DFT results

wurtzite AlN in P63mc, (10-10) surface, 13.5 Å film / GGA-PBEsol / γ$_{surf}$ 2.31 J/m^2
RbBr (rubidium bromide) in No. 221, (110)-oriented surface, 11.2 Å thick film / RPBE (remark: doubtful: it includes the strain energy of another functional's geometry) / γ$_{surf}$ 0.02 J/m^2
Ni3AuIn2 in I4mm, (100) surface, 3.9 Å film / GGA-PBEsol / γ$_{surf}$ 1.32 J/m^2
MgZnO2 in P3m1, (11-20) surface, 6.6 Å film / WC (remark: doubtful: it includes the strain energy of another functional's geometry) / γ$_{surf}$ 1.36 J/m^2
HfTiN$_2$ in No. 12, (010)-oriented surface, 13.9 Å thick film / r²SCAN (remark: doubtful: it includes the strain energy of another functional's geometry) / γ$_{surf}$ 2.91 J/m^2
TiSiO$_4$ (titanium orthosilicate) in No. 12, (100)-oriented surface, 8.9 Å thick film / r²SCAN / γ$_{surf}$ 1.08 J/m^2
zinc-blende ZnS, (110)-oriented surface, 11.6 Å thick film / PET-OMAD-S (machine-learned potential) / γ$_{surf}$ 0.51 J/m^2
CoCu$_3$ in No. 166, (11$\bar{2}$0)-oriented surface, 6.2 Å thick film / MACE-MPA-0 (machine-learned potential) / γ$_{surf}$ 1.71 J/m^2
bcc chromium, (111)-oriented surface, 4.9 Å thick film / WC (remark: doubtful: it includes the strain energy of another functional's geometry) / γ$_{surf}$ 3.84 J/m^2; vs expt.: Cr (Im-3m): mean surface energy 2.3 J/m² (solid-vapor, at the melting point)
CsKF2 in P4/mmm, (110) surface, 11.4 Å film / PBEsol+D3(BJ) (remark: doubtful: it includes the strain energy of another functional's geometry) / γ$_{surf}$ 0.25 J/m^2
Ga2NP in P3m1, (11-20) surface, 5.3 Å film / DFT-LDA (remark: doubtful: it includes the strain energy of another functional's geometry) / γ$_{surf}$ 0.92 J/m^2
B2 rubidium iodide, (110)-oriented surface, 9.2 Å thick film / PBEsol+D3 / γ$_{surf}$ 0.27 J/m^2
TiPtSi$_2$ in No. 31, (010)-oriented surface, 16.4 Å thick film / GGA-PBEsol / γ$_{surf}$ 1.82 J/m^2
PdPb$_2$ in No. 140, (101)-oriented surface, 4.4 Å thick film / PET-OMat-S (machine-learned potential) / γ$_{surf}$ 0.47 J/m^2
ZrVWC$_2$ in No. 160, (11$\bar{2}$0)-oriented surface, 4.6 Å thick film / r²SCAN (remark: doubtful: it includes the strain energy of another functional's geometry) / γ$_{surf}$ 2.88 J/m^2
ZnAs in Pbca, (100) surface, 8.6 Å film / MACE-MPA-0 (machine-learned potential) / γ$_{surf}$ 0.45 J/m^2
TaC (tantalum carbide) in No. 216, (110)-oriented surface, 8.4 Å thick film / PW91 (remark: doubtful: it includes the strain energy of another functional's geometry) / γ$_{surf}$ 2.24 J/m^2; vs expt.: TaC (phase not stated): mean surface energy 1.29 J/m² (1373 K)
Pd$_2$GeSi in No. 4, (100)-oriented surface, 14.8 Å thick film / GGA-PBE (remark: doubtful: it includes the strain energy of another functional's geometry) / γ$_{surf}$ 0.63 J/m^2
WMo in No. 67, (010)-oriented surface, 6.7 Å thick film / PET-OMAD-S (machine-learned potential) / γ$_{surf}$ 3.30 J/m^2
CaSeO4 in I41/a, (001) surface, 5.8 Å film / GGA-PBE / γ$_{surf}$ 0.34 J/m^2
zinc-blende magnesium oxide, (110)-oriented surface, 11.2 Å thick film / rigid-ion Morse (force field) / γ$_{surf}$ 1.28 J/m^2; vs expt.: MgO (Fm-3m): surface energy 1.2 J/m² (single crystal, solid-vapour)
Co$_3$Si in No. 194, (0001)-oriented surface, 5.9 Å thick film / GGA-PBEsol / γ$_{surf}$ 2.19 J/m^2
Nowotny–Juza lithium zinc nitride, (110)-oriented surface, 10.4 Å thick film / RPBE+D3 (remark: doubtful: it includes the strain energy of another functional's geometry) / γ$_{surf}$ 1.50 J/m^2
L10 NiZn, (110)-oriented surface, 7.7 Å thick film / vdW-DF2 (remark: doubtful: it includes the strain energy of another functional's geometry) / γ$_{surf}$ 1.44 J/m^2